Simulation summary

Formula & Space group & System & Functional & Remark & Result \\
\hline
Mn2BaPAs & No. 107 & Al_Mn defect, 1 in 10 & r2SCAN meta-GGA & doubtful: the cells may be in different spin or electronic states, so their differences needn't come from the stated change & density of states within about 0.4 eV of the Fermi energy 0.508 states/eV per atom \\
Ru-Rh-Co compound Ru3Rh2Co7 & No. 156 & Pt_Rh defect (site 2 of 2), 25% Pt & r2SCAN meta-GGA & - & density of states within about 0.4 eV of the Fermi energy 0.941 states/eV per atom; spin polarization around the Fermi energy -29.43 %; maximum spin magnetic moment on a single atom 2.058 Bohr magnetons \\
Ag3SF2 & No. 12 & Br_S defect, 1 in 5 & r2SCAN meta-GGA & - & density of states within about 0.4 eV of the Fermi energy 0.276 states/eV per atom \\
Ru-Fe-Ir compound RuFeIr6 & No. 123 & Co_Fe defect, 1 in 4 & GGA-PBEsol & doubtful & density of states within about 0.4 eV of the Fermi energy 0.984 states/eV per atom; spin polarization around the Fermi energy 0.09 %; total spin magnetic moment of the cell 3.781 Bohr magnetons; maximum spin magnetic moment on a single atom 2.373 Bohr magnetons \\
tungsten molybdenum silicide (WMoSi2) & No. 99 & Hf_Mo defect, 1 in 8 & HSE12s & - & density of states within about 0.4 eV of the Fermi energy 0.272 states/eV per atom \\
Ti-V-W compound Ti2V13W12 & No. 139 & close pair & HISS & - & density of states within about 0.4 eV of the Fermi energy 0.845 states/eV per atom \\
LaPd & P21/m & - & optB88-vdW & - & density of states within about 0.4 eV of the Fermi energy 0.797 states/eV per atom \\
Y2Cu3Zn4Al & P-4m2 & neutral Al interstitial, 40-atom cell & HSE06 hybrid DFT & - & density of states within about 0.4 eV of the Fermi energy 0.412 states/eV per atom \\
rock-salt niobium carbide & No. 225 & W_Nb defect, 1 in 16 & AM05 & - & density of states within about 0.4 eV of the Fermi energy 0.377 states/eV per atom \\
niobium selenide (Nb5Se4) & No. 87 & Ta_Nb defect (12-fold site), 1 in 15 & r2SCAN meta-GGA & doubtful: the average over energy may be far from the value at the Fermi level itself, and can even change the other way & density of states within about 0.4 eV of the Fermi energy 0.526 states/eV per atom \\
Ti3NiS6 & R-3 & Pt substituting for Ti (site 2 of 2), 8.33% Pt & BEEF-vdW & - & density of states within about 0.4 eV of the Fermi energy 0.544 states/eV per atom \\
hafnium niobium nitride (Hf5NbN6) & No. 187 & H_i^{0} defect, 48-atom cell & HSEsol & - & density of states within about 0.4 eV of the Fermi energy 0.183 states/eV per atom \\
hafnium tantalum selenide (HfTaSe) & No. 129 & Se_i^{0} defect, 24-atom cell & rVV10 & - & density of states within about 0.4 eV of the Fermi energy 0.372 states/eV per atom \\
Sc2Cu2Zn3 & C2/m & Cd substituting for Zn (12-fold site), 1 in 12 & HSE06 hybrid DFT & - & density of states within about 0.4 eV of the Fermi energy 0.445 states/eV per atom \\
A15 Mo3Ge & No. 223 & Ni_Ge defect, 1 in 8 & HSE06 hybrid DFT & - & density of states within about 0.4 eV of the Fermi energy 0.396 states/eV per atom \\
Y-Cu-Zn compound YCu2Zn3 & No. 191 & Ti_Y defect, 1 in 6 & optB88-vdW & - & density of states within about 0.4 eV of the Fermi energy 0.468 states/eV per atom \\
ZnCu2GeSTe3 & No. 8 & Hg_Zn defect, 1 in 4 & r2SCAN+D3(BJ)-ATM & - & density of states within about 0.4 eV of the Fermi energy 0.114 states/eV per atom \\
Ag2CuSbS4 & I-42m & - & r2SCAN+D3(BJ)+SOC & doubtful: the average over energy may be far from the value at the Fermi level itself, and can even change the other way & density of states within about 0.4 eV of the Fermi energy 0.177 states/eV per atom \\
Co2NiAgAl4 & Cmmm & neutral Al-on-Ni antisite, 32-atom cell & GGA-PBEsol & - & density of states within about 0.4 eV of the Fermi energy 0.481 states/eV per atom \\
lithium barium tantalum oxide (Li3BaTa4O12) & No. 204 & Ta_Li^{0} defect, 40-atom cell & GGA-PBEsol & - & density of states within about 0.4 eV of the Fermi energy 0.309 states/eV per atom \\
Mo2NbSe2Te4 & No. 156 & V_Te^{0} defect (site 3 of 4), 36-atom cell & optB88-vdW & doubtful: the cells may differ in a second way, such as a distortion that only some of them made, so their differences needn't come from the stated change & density of states within about 0.4 eV of the Fermi energy 0.470 states/eV per atom \\
ZnTiLa2As2O2 & No. 115 & - & r2SCAN+D3(BJ) & - & density of states within about 0.4 eV of the Fermi energy 0.487 states/eV per atom \\
vanadium niobium tantalum carbide (VNb2TaC4) & No. 123 & W_Nb defect, 1 in 8 & r2SCAN meta-GGA & doubtful: the cells may differ in a second way, such as a distortion that only some of them made, so their differences needn't come from the stated change & density of states within about 0.4 eV of the Fermi energy 0.432 states/eV per atom \\
Li-Ir-Sn compound LiIrSn4 & No. 69 & Cu_Li defect, 1 in 4 & GGA-PBEsol & - & density of states within about 0.4 eV of the Fermi energy 0.250 states/eV per atom \\
Al4Ti8C3N & No. 10 & N_i^{0} defect, 32-atom cell & SCAN+rVV10 & - & density of states within about 0.4 eV of the Fermi energy 0.370 states/eV per atom \\
W3TaSSe7 & No. 6 & - & rVV10 & - & density of states within about 0.4 eV of the Fermi energy 0.306 states/eV per atom \\
rhodium aluminum antimonide (Rh8Al7Sb) & No. 139 & close pair & HSEsol & - & density of states within about 0.4 eV of the Fermi energy 0.246 states/eV per atom \\
Pd2Cd3In3 & Amm2 & - & WC & - & density of states within about 0.4 eV of the Fermi energy 0.316 states/eV per atom \\
alpha-MoB2 & P6/mmm & Sb substituting for Mo, 1 in 18 & HSE06 hybrid DFT & - & density of states within about 0.4 eV of the Fermi energy 0.368 states/eV per atom \\
Y3PdAl5 & P31m & neutral Pd-on-Y antisite, 27-atom cell & TPSS & - & density of states within about 0.4 eV of the Fermi energy 0.463 states/eV per atom \\
Hf-Cu-Au-Zn compound Hf2CuAuZn8 & No. 71 & - & GGA-PBEsol & - & density of states within about 0.4 eV of the Fermi energy 0.356 states/eV per atom; mixing enthalpy with respect to P6/mmm HfAuZn4 and P6/mmm HfCuZn4 2.195 meV/atom \\
zirconium indium telluride (Zr4InTe8) & No. 166 & C_i^{0} defect, 26-atom cell & optB88-vdW & - & density of states within about 0.4 eV of the Fermi energy 0.323 states/eV per atom \\